| compound | symmetry | case | functional | remark | result |
|---|---|---|---|---|---|
| the reaction SiCl3N(CH3)2* → SiCl2N(CH3)2* + Cl* on Ni-terminated δ-Ni2Si(100) (axes b < a < c) | - | - | rev-vdW-DF2 | - | Si-Cl separation at the saddle point for the dissociating bond 2.23 Å; modulus of the imaginary harmonic frequency of the transition structure on a rigid slab 27 1/cm; net atomic Bader charges summed over the adsorbate in the transition state -0.20 e; ZPE correction to the forward barrier -0.02 eV |
| SiC (silicon carbide) | P63mc, hexagonal | interstitial sodium atom at a (0001) fault with stacking sequence (4,1), 4H, Zhdanov sequence towards the Si face, q = +1 | r2SCAN (VASP) | - | Bader charge of Na at the lowest-energy site in or adjacent to the fault 0.7 e; distance from Na to its nearest C neighbor at the most energetically favorable site within or next to the fault 2.087 Å; Bader charge of Na far from the fault 0.7 e; shortest Na–C bond length far from the fault 2.086 Å |
| InMe3 adsorbed on bare wurtzite ZnO(10-10) | - | coverage 0.75 per nm², reacted: split into InC2H6 (on O) and CH3 (on Zn), 1 In-C bond opened | r2SCAN+rVV10 | not checked against measurements; other products may be lower | reaction energy for chemisorption from the gas, with reaction at the surface (negative = exothermic) -2.08 eV |
| bare m-HfO2(001) surface | - | S atom (in SH; bonded to H, and to Hf of the surface; accepting an H bond from O) of reacted H2S (split into SH (on Hf) and H (on O)), adsorption density 0.95 nm⁻² | HSE06 ΔSCF on r2SCAN+rVV10 geometries | its lab check passed, but had no case like this; the surface is metastable, as it has a lower form; other products may be lower | S 2p3/2 BE (vs. E_vac of the adsorbate-free surface, one-point calibration to experiment) 167.73 eV |
| gas-phase reaction PH2(OtBu) → PH2(OH) + Me2C=CH2 | - | - | transition-state theory on r2SCAN-D4//PBE0-D3(BJ) | not checked against measurements | log10 of the high-pressure-limit unimolecular rate constant k∞ in s⁻¹ at 200 °C -6.6; log10 of the high-pressure-limit unimolecular rate constant k∞ in s⁻¹ at 300 °C -2.9; log10 of the high-pressure-limit unimolecular rate constant k∞ in s⁻¹ at 400 °C -0.3 |
| In-Zn-O in the amorphous phase (In:Zn at. ratio 1:2) | - | Zn atom (bonded to 5 O; 3.65 Å from the defect) at an O vacancy (charge 0; the missing O was bonded to 2 In and 2 Zn; nearest metals Zn at 1.7 Å, In at 1.8 Å, In at 2.1 Å, Zn at 2.9 Å and Zn at 3.5 Å) | r2SCAN meta-GGA | not checked against measurements; a learned potential made the glass; it may ionize in a larger cell; with the core hole its sign may differ | Zn 1s XPS binding energy shift (initial-state approximation) referenced to the mean of all Zn sites in the defect-free film -0.03 eV; defect-induced initial-state shift in the Zn 1s binding energy of the same atom 0.01 eV |
| amorphous mixed oxide of indium, gallium and zinc in the atomic proportions 3:1:2 | - | Ga atom (neighbours O at 1.78, 1.86 and 1.88 Å; nearest metal Zn at 2.68 Å; 1.92 Å from the defect) with the most spin in its sphere at an O vacancy (charge +1; the missing O was bonded to 1 In, 1 Ga and 2 Zn; nearest metals Ga at 1.9 Å, Zn at 2.0 Å, Zn at 2.4 Å, In at 2.6 Å and In at 3.4 Å) | r2SCAN meta-GGA | a learned potential made the glass; this form is never the stable one in HSE06 | integrated s spin density within the atom's PAW sphere 0.046 electrons; p spin population ρ_p inside the atom's PAW sphere 0.071 electrons; on-site d spin population (PAW sphere) 0.020 electrons |
| bilayer α-In2Se3 with oppositely polarized layers (tetrahedral sides inward) in AcBbA BcCaB registry | - | layers pressed together at 0.5 GPa, registry given from bottom to top, anions as capital letters | r2SCAN+rVV10 | not checked against measurements; a layer's own planes slip at some shifts, so it may keep its form only by symmetry | distance from the top atomic plane of the lower layer to the bottom atomic plane of the upper layer 3.035 Å; electrostatic potential difference (vacuum above minus vacuum below) -1.2 mV; rigid-layer shear (C) mode frequency 13.4 1/cm; rigid-layer breathing mode frequency 24.0 1/cm; avg. ESP at upper-layer atoms minus avg. ESP at lower-layer atoms -2.5 mV; electron transfer between the layers (positive when the upper layer gains electrons) 0.44 ×10¹² cm⁻² |
| the reaction Mo(CH2CHCH2)Cp(CO)2* → Mo(CH2CHCH2)(CO)2* + (Cp)* on Mo(110) precovered with 1.7 (Cp) per nm² | - | 1.75 nm² cell | harmonic transition-state theory on r2SCAN+rVV10//rev-vdW-DF2 | the same calculation in rev-vdW-DF2 missed its lab check on clean surfaces' barriers; an adsorbed state may be short-lived; a lower path may have been missed; only an estimate, as no saddle converged; may be too fast, as any rise to the separated fragments isn't counted; DFT didn't follow the whole path | log10 of the forward rate coefficient in s⁻¹ at 200 °C -13.6; log10 of the forward rate coefficient in s⁻¹ at 300 °C -8.6; log10 of the forward rate coefficient in s⁻¹ at 400 °C -5.1 |
| gas-phase dissociative ionization e⁻ + SiBr(OMe)2 → Si(OMe)2⁺ + Br + 2 e⁻ | - | - | B2GP-PLYP-D3(BJ)//ωB97X-D3(BJ) | not checked against measurements | thermodynamic threshold (T = 0 K) 10.49 eV |
| vacancy-compensated Al-doped Hf0.5Zr0.5O2 in the antipolar Pbca structure, 6.25% Al on cation sites, 1.56% V_O on O sites | - | relaxed lattice parameters and positions (zero stress), one Hf15Zr15Al2O63 SQS, no configurational averaging | r2SCAN+rVV10 | - | mean Bader net atomic charge on aluminum 2.59 e; mean Bader net atomic charge on hafnium 2.73 e; mean Bader net atomic charge on zirconium 2.68 e; mean Bader net atomic charge on oxygen -1.37 e |
| diamond cubic Si | Fd-3m | interstitial Zn, in its lowest form at each charge | HSE06 hybrid DFT | - | isotropic elastic dipole in charge state +1 with the Fermi level at the VBM (positive for lattice expansion) 6.7 eV |